{"formula": "amorphous InGaO_x (In/Ga = 3/1)", "case": "O atom (bonded to 1 In and 2 Ga; 3.41 Å from the defect) at two interstitial H from a split H2 (charge 0; as one H on metal and a hydroxyl; the metals nearest to either H are In at 1.9 Å, In at 2.4 Å, Ga at 2.4 Å, In at 2.5 Å and In at 2.9 Å)", "xc": "LAK on r²SCAN geometries", "remark": "such values missed their lab check; a learned potential made the glass", "quadrupole coupling C_Q of ¹⁷O [MHz]": 4.41}
{"formula": "amorphous GaZnO_x (Ga/Zn = 1/1)", "case": "O atom (bonded to 3 Ga; 2.56 Å from the defect) at interstitial H (charge -1; as a hydroxyl; nearest metals Zn at 2.5 Å, Ga at 2.6 Å, Ga at 2.6 Å, Zn at 2.7 Å and Zn at 2.9 Å)", "xc": "r2SCAN", "remark": "such values missed their lab check; a learned potential made the glass; metals trap two of the electrons", "quadrupole coupling C_Q of ¹⁷O [MHz]": 6.15, "field-gradient asymmetry η": 0.38}
{"formula": "amorphous Ga-Zn oxide (Ga:Zn = 1:5)", "case": "O atom (bonded to 1 Ga and 3 Zn; 2.77 Å from the defect) at interstitial H (charge +1; as a hydroxyl; nearest metals Zn at 2.3 Å, Zn at 2.3 Å, Zn at 2.4 Å, Zn at 2.6 Å and Zn at 2.9 Å)", "xc": "LAK on r²SCAN geometries", "remark": "such values missed their lab check; a learned potential made the glass", "quadrupole coupling C_Q of ¹⁷O [MHz]": -3.02}
{"formula": "amorphous In-Ga oxide (In:Ga = 1:5)", "case": "O atom (bonded to 3 Ga at 1.85 to 2.03 Å), defect-free, quenched sample 3", "xc": "HSE06 on r²SCAN geometries", "remark": "such values missed their lab check; a learned potential made the glass", "quadrupole coupling C_Q of ¹⁷O [MHz]": 5.23}
{"formula": "amorphous In-Ga oxide (In:Ga = 2:1)", "case": "O atom (bonded to 2 In and 1 Ga at 1.91 to 2.05 Å), defect-free, quenched sample 5", "xc": "r2SCAN", "remark": "such values missed their lab check; a learned potential made the glass", "quadrupole coupling C_Q of ¹⁷O [MHz]": 4.30, "field-gradient asymmetry η": 0.18}
{"formula": "In-Ga-Zn oxide (amorphous, 1:1:4 metal atomic ratio)", "case": "O atom (bonded to 1 In and 3 Zn; 2.86 Å from the defect) at an O vacancy holding one H (charge +1; as H on metal; the missing O was bonded to 1 In and 3 Zn; nearest metals Zn at 1.8 Å, Zn at 1.8 Å, Zn at 2.0 Å, In at 2.4 Å and Ga at 3.6 Å)", "xc": "r2SCAN", "remark": "such values missed their lab check; a learned potential made the glass", "quadrupole coupling C_Q of ¹⁷O [MHz]": -1.82, "field-gradient asymmetry η": 0.72}
{"formula": "In-Ga-Zn oxide (amorphous, 2:3:1 metal atomic ratio)", "case": "O atom (bonded to 2 In and 2 Zn at 1.95 to 2.21 Å), no defects, quench #3", "xc": "HSE06 on r²SCAN geometries", "remark": "such values missed their lab check; a learned potential made the glass; the sign means little, as η is near 1", "quadrupole coupling C_Q of ¹⁷O [MHz]": 2.01}
{"formula": "In-Ga-Zn oxide (amorphous, 5:1:3 metal atomic ratio)", "case": "O atom (neighbours Ga at 1.79 Å (which has 4 O), Zn at 1.94 Å (4 O), In at 2.23 Å (4 O); 3.48 Å from the defect) at an O vacancy holding one H (charge -1; as H on metal; the missing O was bonded to 2 In, 1 Ga and 1 Zn; nearest metals Ga at 1.8 Å, In at 2.1 Å, In at 2.2 Å, Zn at 2.2 Å and In at 3.5 Å)", "xc": "r2SCAN", "remark": "such values missed their lab check; a learned potential made the glass; it may ionize in a larger cell; metals trap two of the electrons, and in HSE06 such forms are almost never as stable as charge +1", "quadrupole coupling C_Q of ¹⁷O [MHz]": 4.71, "field-gradient asymmetry η": 0.70}
{"formula": "amorphous In-Ga-Zn oxide (In:Ga:Zn = 3:2:1)", "case": "O atom (bonded to 2 In and 1 Ga; 3.11 Å from the defect) at an O vacancy (charge +2; the missing O was bonded to 1 In and 2 Ga; nearest metals In at 2.2 Å, Ga at 2.4 Å, Ga at 3.2 Å, In at 3.7 Å and Ga at 3.8 Å)", "xc": "r2SCAN", "remark": "such values missed their lab check; a learned potential made the glass", "quadrupole coupling C_Q of ¹⁷O [MHz]": 3.50, "field-gradient asymmetry η": 0.88}
{"formula": "amorphous InZnO_x (In/Zn = 1/2)", "case": "O atom (bonded to 1 In and 3 Zn; 3.38 Å from the defect) at interstitial H (charge -1; as H on metal; nearest metals Zn at 1.8 Å, In at 2.0 Å, In at 2.1 Å, Zn at 2.9 Å and Zn at 2.9 Å)", "xc": "HSE06 on r²SCAN geometries", "remark": "such values missed their lab check; a learned potential made the glass; usually not the lowest form at this charge; includes a lasting rearrangement of the glass", "quadrupole coupling C_Q of ¹⁷O [MHz]": -3.22}
{"formula": "In-Ga-Zn oxide (amorphous, 1:3:2 metal atomic ratio)", "case": "O atom (bonded to 1 In, 1 Ga and 1 Zn; 3.45 Å from the defect) at an O vacancy holding one H (charge +1; as H on metal; the missing O was bonded to 2 In and 1 Ga; nearest metals In at 1.9 Å, In at 2.1 Å, Ga at 2.8 Å, Zn at 3.3 Å and Ga at 3.4 Å)", "xc": "LAK on r²SCAN geometries", "remark": "such values missed their lab check; a learned potential made the glass", "quadrupole coupling C_Q of ¹⁷O [MHz]": 3.89}
{"formula": "In-Ga-Zn oxide (amorphous, 1:4:1 metal atomic ratio)", "case": "O atom (bonded to 2 Ga and 1 Zn at 1.81 to 2.07 Å), no defects, quench #5", "xc": "r2SCAN", "remark": "such values missed their lab check; a learned potential made the glass", "quadrupole coupling C_Q of ¹⁷O [MHz]": -4.72, "field-gradient asymmetry η": 0.78}
{"formula": "amorphous GaZnO_x (Ga/Zn = 5/1)", "case": "O atom (bonded to 3 Ga; 3.89 Å from the defect) at an O vacancy (charge +2; the missing O was bonded to 3 Ga; nearest metals Ga at 2.0 Å, Ga at 2.2 Å, Ga at 2.2 Å, Ga at 3.1 Å and Ga at 3.6 Å)", "xc": "r2SCAN", "remark": "such values missed their lab check; a learned potential made the glass", "quadrupole coupling C_Q of ¹⁷O [MHz]": 4.74, "field-gradient asymmetry η": 0.05}
{"formula": "In-Ga-Zn oxide (amorphous, 1:2:1 metal atomic ratio)", "case": "O atom (bonded to 3 Ga; 3.26 Å from the defect) at interstitial H (charge -1; as H on metal; nearest metals Zn at 1.6 Å, Ga at 1.9 Å, Ga at 3.0 Å, Ga at 3.1 Å and Ga at 3.2 Å)", "xc": "LAK on r²SCAN geometries", "remark": "such values missed their lab check; a learned potential made the glass; usually not the lowest form at this charge", "quadrupole coupling C_Q of ¹⁷O [MHz]": 4.68}
{"formula": "In-Ga-Zn oxide (amorphous, 1:3:6 metal atomic ratio)", "case": "O atom (bonded to 4 Zn; 2.77 Å from the defect) at an O vacancy (charge 0; the missing O was bonded to 1 Ga and 3 Zn; nearest metals Ga at 1.6 Å, Zn at 1.7 Å, Zn at 1.8 Å, Zn at 2.7 Å and Zn at 3.0 Å)", "xc": "HSE06 on r²SCAN geometries", "remark": "such values missed their lab check; a learned potential made the glass", "quadrupole coupling C_Q of ¹⁷O [MHz]": -2.94}
{"formula": "amorphous GaZnO_x (Ga/Zn = 2/1)", "case": "O atom (bonded to 3 Ga; 2.97 Å from the defect) at an O vacancy holding one H (charge -1; as H on metal; the missing O was bonded to 2 Ga and 1 Zn; nearest metals Ga at 1.8 Å, Ga at 1.9 Å, Ga at 3.1 Å, Ga at 3.1 Å and Zn at 3.3 Å)", "xc": "LAK on r²SCAN geometries", "remark": "such values missed their lab check; a learned potential made the glass; metals trap two of the electrons", "quadrupole coupling C_Q of ¹⁷O [MHz]": -3.98}
{"formula": "In-Ga-Zn oxide (amorphous, 2:1:3 metal atomic ratio)", "case": "O atom (bonded to 1 In and 2 Ga at 1.86 to 2.19 Å), no defects, quench #5", "xc": "r2SCAN", "remark": "such values missed their lab check; a learned potential made the glass", "quadrupole coupling C_Q of ¹⁷O [MHz]": 5.04, "field-gradient asymmetry η": 0.41}
{"formula": "amorphous In-Ga-Zn oxide (In:Ga:Zn = 3:1:1)", "case": "O atom (bonded to 1 In, 1 Ga and 2 Zn; 3.53 Å from the defect) at interstitial H (charge -1; as H on metal; nearest metals Zn at 1.7 Å, In at 1.8 Å, Zn at 2.8 Å, Ga at 3.1 Å and In at 3.2 Å)", "xc": "LAK on r²SCAN geometries", "remark": "such values missed their lab check; a learned potential made the glass; usually not the lowest form at this charge; the sign means little, as η is near 1", "quadrupole coupling C_Q of ¹⁷O [MHz]": 1.99}
{"formula": "In-Ga-Zn oxide (amorphous, 10:1:1 metal atomic ratio)", "case": "O atom (bonded to 2 In, 1 Ga and 1 Zn; 3.03 Å from the defect) at an O vacancy holding one H (charge -1; as H on metal; the missing O was bonded to 3 In and 1 Ga; nearest metals In at 1.8 Å, Ga at 1.9 Å, In at 2.4 Å, In at 2.8 Å and In at 3.4 Å)", "xc": "LAK on r²SCAN geometries", "remark": "such values missed their lab check; a learned potential made the glass; it may ionize in a larger cell; metals trap two of the electrons, and in HSE06 such forms are almost never as stable as charge +1", "quadrupole coupling C_Q of ¹⁷O [MHz]": 2.99}
{"formula": "amorphous InZnO_x (In/Zn = 1/5)", "case": "O atom (bonded to 4 Zn at 1.92 to 2.11 Å), no defects, quench #5", "xc": "HSE06 on r²SCAN geometries", "remark": "such values missed their lab check; a learned potential made the glass", "quadrupole coupling C_Q of ¹⁷O [MHz]": -2.38}
{"formula": "amorphous GaZnO_x (Ga/Zn = 1/2)", "case": "O atom (neighbours Zn at 1.89 Å (which has 4 O), Zn at 1.98 Å (4 O), Zn at 2.04 Å (3 O), Zn at 2.14 Å (4 O); 2.98 Å from the defect) at interstitial H (charge -1; as H on metal; nearest metals Zn at 1.6 Å, Zn at 1.8 Å, Ga at 3.2 Å, Ga at 3.4 Å and Zn at 3.5 Å)", "xc": "HSE06 on r²SCAN geometries", "remark": "such values missed their lab check; a learned potential made the glass; usually not the lowest form at this charge; includes a lasting rearrangement of the glass; the sign means little, as η is near 1", "quadrupole coupling C_Q of ¹⁷O [MHz]": 1.88, "field-gradient asymmetry η": 0.99}
{"formula": "In-Ga-Zn oxide (amorphous, 2:1:2 metal atomic ratio)", "case": "O atom (bonded to 4 In at 2.16 to 2.26 Å), no defects, quench #5", "xc": "HSE06 on r²SCAN geometries", "remark": "such values missed their lab check; a learned potential made the glass; the sign means little, as η is near 1", "quadrupole coupling C_Q of ¹⁷O [MHz]": -2.91}
{"formula": "amorphous InGaO_x (In/Ga = 1/2)", "case": "O atom (bonded to 1 In and 3 Ga; 2.80 Å from the defect) at interstitial H (charge -1; as H on metal; nearest metals Ga at 1.7 Å, In at 2.1 Å, Ga at 2.5 Å, Ga at 3.1 Å and Ga at 3.4 Å)", "xc": "HSE06 on r²SCAN geometries", "remark": "such values missed their lab check; a learned potential made the glass; usually not the lowest form at this charge", "quadrupole coupling C_Q of ¹⁷O [MHz]": 1.41}
{"formula": "In-Ga-Zn oxide (amorphous, 5:1:6 metal atomic ratio)", "case": "O atom (neighbours Ga at 1.94 Å (which has 5 O), In at 2.04 Å (6 O), In at 2.09 Å (5 O); 2.55 Å from the defect) at interstitial H (charge -1; as H on metal; nearest metals In at 1.8 Å, In at 1.9 Å, In at 2.8 Å, Ga at 3.1 Å and In at 3.5 Å)", "xc": "r2SCAN", "remark": "such values missed their lab check; a learned potential made the glass; usually not the lowest form at this charge; includes a lasting rearrangement of the glass", "quadrupole coupling C_Q of ¹⁷O [MHz]": 5.10, "field-gradient asymmetry η": 0.53}